Relaxed structures from a DFT study of a vacancy of O next to interstitial H in ZrSiO4 (I41/amd)

They can include metastable forms, forms that only their symmetry keeps from distorting, and reference structures, such as a clean host or a free molecule. Many lattices were held, and may come from another functional. Learned potentials proposed many of the starting structures, and made any amorphous part.

A supercell with the defect (1 H, 63 O, 16 Si and 16 Zr atoms, charge +1), relaxed in r2SCAN:
96
Lattice="6.6228 6.6228 5.988 -6.6228 -6.6228 5.988 6.6228 -6.6228 -5.988" pbc="T T T"
O 6.635 -6.187 -4.812
Si 6.629 -4.967 -3.741
O 5.41 -4.97 -2.668
O 7.854 -4.959 -2.666
Zr 3.31 -4.953 -2.261
O 3.311 -9.486 -1.83
O 3.31 -7.044 -1.831
O 3.31 -2.859 -1.835
H 9.934 -2.862 -1.603
O 6.629 -2.877 -1.17
Si 3.31 -8.264 -0.772
Si 3.31 -1.646 -0.755
Zr 6.612 -4.968 -0.747
Si 9.933 -1.621 -0.718
O 2.092 -4.948 -0.335
O 4.529 -4.948 -0.335
O 2.095 -8.264 0.309
O 4.526 -8.264 0.309
O 2.095 -1.657 0.322
O 4.526 -1.657 0.322
O 8.707 -1.653 0.318
O 11.16 -1.654 0.318
Zr -0.012 -8.286 0.744
Si 3.31 -4.939 0.73
Zr 0.012 -1.658 0.751
Zr 6.609 -1.658 0.751
O -0.006 -10.371 1.175
O 0.001 -6.193 1.175
O 6.62 -6.193 1.175
O -0.008 -3.754 1.175
O 6.629 -3.754 1.175
O 6.609 0.436 1.175
O 3.31 -6.167 1.794
O 3.31 -3.744 1.822
O 3.31 0.444 1.831
O 9.933 0.435 1.817
Zr 3.311 -8.21 2.149
Si -0.004 -4.973 2.25
Si 6.625 -4.973 2.25
Zr 3.31 -1.676 2.226
Si 6.615 1.656 2.247
Zr 9.933 -1.65 2.258
O -1.202 -8.271 2.663
O 1.259 -8.321 2.693
O -1.217 -1.653 2.669
O 1.226 -1.659 2.67
O 5.395 -1.659 2.67
O 7.837 -1.653 2.669
O -1.222 -4.97 3.329
O 1.223 -4.978 3.315
O 5.398 -4.978 3.315
O 7.843 -4.97 3.329
O 5.389 1.664 3.322
O 7.833 1.653 3.32
Si 0.013 -8.282 3.743
Zr 3.311 -4.967 3.745
Si 0.003 -1.657 3.741
Si 6.617 -1.657 3.741
Zr -3.312 -4.956 3.757
Zr 3.31 1.522 3.76
O 3.311 -7.132 4.113
O -3.312 -7.043 4.172
O 3.311 -2.897 4.165
O 3.311 -0.477 4.164
O 0.003 -7.062 4.814
O 0.004 -2.875 4.817
O 6.616 -2.875 4.817
O 0.012 -0.437 4.815
O 6.608 -0.437 4.815
O 6.615 3.746 4.818
Zr -0.006 -4.97 5.245
Zr 6.627 -4.97 5.245
Si 3.311 -1.696 5.25
Zr 6.631 1.655 5.241
O 2.107 1.68 5.642
O 4.513 1.681 5.642
O 2.096 -4.989 5.654
O 4.525 -4.989 5.654
O -4.527 -4.918 5.699
O -2.098 -4.919 5.699
O 2.092 -1.665 6.314
O 4.528 -1.666 6.314
Si 3.311 -4.97 6.734
Zr 0.01 -1.663 6.732
Si 3.31 1.668 6.742
Si -3.312 -4.922 6.779
O 0.004 -3.748 7.163
O 3.31 -3.746 7.801
O 3.311 0.441 7.8
O 3.31 2.884 7.811
O -3.312 -3.729 7.917
Zr 3.31 -1.647 8.239
O -1.26 -1.698 8.681
O 1.2 -1.648 8.651
Si -0.014 -1.659 9.731
O -0.005 -0.439 10.803

A supercell with the defect (1 H, 63 O, 16 Si and 16 Zr atoms, charge +1), relaxed in HSE06:
96
Lattice="6.6228 6.6228 5.988 -6.6228 -6.6228 5.988 6.6228 -6.6228 -5.988" pbc="T T T"
O 6.635 -6.184 -4.817
Si 6.63 -4.968 -3.741
O 5.415 -4.968 -2.664
O 7.852 -4.964 -2.662
Zr 3.31 -4.95 -2.264
O 3.311 -9.482 -1.835
O 3.311 -7.047 -1.837
O 3.31 -2.854 -1.841
H 9.932 -2.861 -1.585
O 6.634 -2.873 -1.166
Si 3.311 -8.263 -0.774
Si 3.31 -1.645 -0.756
Zr 6.612 -4.967 -0.747
Si 9.933 -1.614 -0.711
O 2.095 -4.949 -0.341
O 4.526 -4.949 -0.341
O 2.099 -8.263 0.311
O 4.522 -8.263 0.311
O 2.098 -1.659 0.324
O 4.523 -1.659 0.324
O 8.71 -1.644 0.329
O 11.157 -1.643 0.329
Zr -0.014 -8.286 0.743
Si 3.31 -4.942 0.728
Zr 0.012 -1.657 0.752
Zr 6.609 -1.657 0.752
O -0.004 -10.374 1.171
O 0.002 -6.19 1.171
O 6.619 -6.19 1.171
O -0.007 -3.757 1.17
O 6.628 -3.758 1.17
O 6.609 0.439 1.171
O 3.31 -6.165 1.798
O 3.31 -3.749 1.823
O 3.311 0.443 1.833
O 9.933 0.443 1.824
Zr 3.31 -8.209 2.142
Si -0.004 -4.973 2.25
Si 6.624 -4.973 2.25
Zr 3.311 -1.683 2.221
Si 6.613 1.655 2.247
Zr 9.933 -1.647 2.261
O -1.197 -8.271 2.659
O 1.257 -8.318 2.687
O -1.212 -1.653 2.667
O 1.224 -1.66 2.665
O 5.397 -1.66 2.665
O 7.833 -1.653 2.667
O -1.218 -4.969 3.333
O 1.22 -4.977 3.319
O 5.401 -4.978 3.319
O 7.839 -4.969 3.334
O 5.392 1.659 3.326
O 7.829 1.655 3.324
Si 0.015 -8.282 3.743
Zr 3.31 -4.967 3.745
Si 0.005 -1.657 3.742
Si 6.616 -1.657 3.742
Zr -3.312 -4.954 3.758
Zr 3.311 1.505 3.758
O 3.311 -7.135 4.11
O -3.312 -7.045 4.167
O 3.311 -2.898 4.161
O 3.311 -0.486 4.159
O 0.003 -7.065 4.819
O 0.006 -2.871 4.822
O 6.614 -2.871 4.822
O 0.014 -0.441 4.819
O 6.606 -0.441 4.819
O 6.61 3.75 4.822
Zr -0.007 -4.97 5.245
Zr 6.627 -4.97 5.245
Zr 6.632 1.655 5.241
Si 3.311 -1.701 5.25
O 2.11 1.675 5.636
O 4.51 1.675 5.636
O 2.099 -4.987 5.651
O 4.522 -4.987 5.651
O -4.524 -4.919 5.695
O -2.101 -4.919 5.695
O 2.096 -1.667 6.318
O 4.525 -1.667 6.318
Si 3.31 -4.967 6.734
Zr 0.012 -1.664 6.731
Si 3.31 1.669 6.741
Si -3.312 -4.923 6.78
O 0.002 -3.751 7.159
O 3.31 -3.746 7.805
O 3.31 0.447 7.806
O 3.31 2.883 7.813
O -3.312 -3.734 7.923
Zr 3.31 -1.644 8.24
O 1.195 -1.648 8.647
O -1.259 -1.696 8.675
Si -0.017 -1.659 9.73
O -0.005 -0.442 10.806

A supercell with the defect (1 H, 63 O, 16 Si and 16 Zr atoms, charge +1), relaxed in PBEsol:
96
Lattice="6.6228 6.6228 5.988 -6.6228 -6.6228 5.988 6.6228 -6.6228 -5.988" pbc="T T T"
O 6.634 -6.19 -4.824
Si 6.63 -4.967 -3.74
O 5.408 -4.971 -2.657
O 7.857 -4.957 -2.654
Zr 3.311 -4.954 -2.261
O 3.311 -9.489 -1.842
O 3.31 -7.042 -1.844
O 3.311 -2.863 -1.846
H 9.933 -2.876 -1.621
O 6.63 -2.879 -1.159
Si 3.311 -8.264 -0.773
Si 3.31 -1.648 -0.755
Zr 6.612 -4.968 -0.747
Si 9.933 -1.623 -0.719
O 2.089 -4.949 -0.347
O 4.532 -4.949 -0.346
O 2.092 -8.265 0.319
O 4.529 -8.264 0.319
O 2.092 -1.659 0.333
O 4.529 -1.659 0.333
O 8.704 -1.656 0.329
O 11.163 -1.656 0.329
Zr -0.011 -8.286 0.744
Si 3.31 -4.939 0.73
Zr 0.012 -1.658 0.751
Zr 6.609 -1.658 0.751
O -0.006 -10.368 1.164
O 0.001 -6.195 1.164
O 6.62 -6.195 1.164
O -0.008 -3.751 1.164
O 6.63 -3.751 1.164
O 6.61 0.433 1.164
O 3.31 -6.17 1.805
O 3.31 -3.742 1.834
O 3.31 0.44 1.841
O 9.933 0.432 1.827
Zr 3.31 -8.211 2.149
Zr 3.31 -1.675 2.226
Si 6.615 1.656 2.248
Si -0.004 -4.973 2.25
Si 6.625 -4.973 2.25
Zr 9.933 -1.651 2.257
O -1.205 -8.271 2.652
O 1.261 -8.321 2.681
O -1.22 -1.653 2.657
O 1.228 -1.659 2.659
O 5.392 -1.659 2.658
O 7.84 -1.653 2.658
O -1.224 -4.97 3.341
O 1.225 -4.978 3.327
O 5.396 -4.978 3.326
O 7.845 -4.97 3.341
O 5.386 1.666 3.334
O 7.836 1.652 3.331
Si 0.013 -8.282 3.743
Zr 3.311 -4.967 3.745
Si 0.003 -1.657 3.741
Si 6.617 -1.657 3.741
Zr -3.312 -4.957 3.759
Zr 3.311 1.523 3.762
O 3.311 -7.128 4.102
O -3.312 -7.042 4.161
O 3.311 -2.899 4.152
O 3.311 -0.476 4.152
O 0.002 -7.059 4.826
O 0.004 -2.877 4.828
O 6.616 -2.877 4.828
O 0.012 -0.434 4.826
O 6.608 -0.434 4.826
O 6.614 3.743 4.829
Zr -0.006 -4.97 5.245
Zr 6.627 -4.97 5.245
Zr 6.631 1.655 5.242
Si 3.311 -1.697 5.25
O 2.093 -4.987 5.642
O 4.528 -4.987 5.643
O 2.105 1.679 5.631
O 4.516 1.68 5.632
O -4.529 -4.918 5.688
O -2.095 -4.918 5.688
O 2.09 -1.665 6.325
O 4.531 -1.665 6.325
Si 3.31 -4.97 6.733
Zr 0.009 -1.663 6.732
Si 3.31 1.667 6.743
Si -3.312 -4.921 6.78
O 0.004 -3.745 7.152
O 3.31 -3.743 7.812
O 3.31 0.438 7.814
O 3.31 2.886 7.823
O -3.312 -3.727 7.931
Zr 3.31 -1.648 8.24
O 1.203 -1.648 8.64
O -1.263 -1.699 8.669
Si -0.015 -1.659 9.731
O -0.005 -0.436 10.814

A supercell with the defect (1 H, 63 O, 16 Si and 16 Zr atoms, charge +1), relaxed in RPBE:
96
Lattice="6.6228 6.6228 5.988 -6.6228 -6.6228 5.988 6.6228 -6.6228 -5.988" pbc="T T T"
O 6.637 -6.194 -4.814
Si 6.629 -4.967 -3.74
O 5.403 -4.973 -2.667
O 7.861 -4.95 -2.662
Zr 3.311 -4.952 -2.262
O 3.311 -9.49 -1.832
O 3.31 -7.035 -1.833
O 3.311 -2.864 -1.838
H 9.933 -2.876 -1.621
O 6.621 -2.884 -1.167
Si 3.31 -8.261 -0.771
Si 3.31 -1.645 -0.756
Zr 6.61 -4.968 -0.746
Si 9.933 -1.641 -0.728
O 2.086 -4.947 -0.337
O 4.535 -4.948 -0.337
O 2.088 -8.265 0.312
O 4.533 -8.264 0.312
O 2.089 -1.656 0.323
O 4.532 -1.656 0.323
O 8.7 -1.671 0.312
O 11.166 -1.671 0.312
Zr -0.012 -8.287 0.743
Si 3.31 -4.938 0.731
Zr 0.012 -1.659 0.75
Zr 6.608 -1.659 0.75
O -0.01 -10.365 1.173
O 0.001 -6.2 1.173
O 6.62 -6.2 1.173
O -0.007 -3.748 1.175
O 6.628 -3.748 1.175
O 6.608 0.428 1.174
O 3.31 -6.173 1.797
O 3.31 -3.738 1.826
O 3.31 0.44 1.834
O 9.933 0.426 1.815
Zr 3.31 -8.213 2.152
Zr 3.31 -1.673 2.226
Si 6.615 1.656 2.248
Si -0.004 -4.974 2.251
Si 6.625 -4.974 2.251
Zr 9.933 -1.651 2.255
O -1.209 -8.269 2.661
O 1.266 -8.331 2.694
O -1.224 -1.651 2.665
O 1.232 -1.659 2.668
O 5.388 -1.658 2.667
O 7.844 -1.652 2.665
O -1.229 -4.971 3.332
O 1.229 -4.981 3.318
O 5.392 -4.981 3.318
O 7.85 -4.971 3.332
O 7.841 1.65 3.321
O 5.383 1.672 3.325
Si 0.012 -8.284 3.743
Zr 3.31 -4.97 3.746
Si 0.002 -1.656 3.74
Si 6.617 -1.657 3.74
Zr -3.312 -4.954 3.761
Zr 3.311 1.534 3.765
O 3.311 -7.132 4.11
O -3.312 -7.035 4.17
O 3.311 -2.901 4.161
O 3.311 -0.466 4.163
O 0.002 -7.056 4.816
O 0.003 -2.881 4.818
O 6.617 -2.881 4.818
O 0.014 -0.43 4.816
O 6.606 -0.43 4.816
O 6.622 3.738 4.821
Zr -0.007 -4.971 5.245
Zr 6.627 -4.971 5.245
Si 3.311 -1.694 5.248
Zr 6.633 1.655 5.242
O 2.101 1.693 5.64
O 4.52 1.693 5.64
O 2.089 -4.991 5.651
O 4.532 -4.991 5.651
O -4.533 -4.912 5.7
O -2.092 -4.912 5.7
O 2.086 -1.663 6.315
O 4.535 -1.663 6.315
Si 3.31 -4.971 6.732
Zr 0.01 -1.665 6.731
Si 3.31 1.672 6.743
Si -3.312 -4.919 6.783
O 0.009 -3.742 7.161
O 3.31 -3.739 7.801
O 3.311 0.435 7.8
O 3.31 2.89 7.819
O -3.312 -3.722 7.928
Zr 3.31 -1.645 8.238
O 1.207 -1.646 8.649
O -1.268 -1.708 8.682
Si -0.014 -1.661 9.731
O -0.005 -0.433 10.805
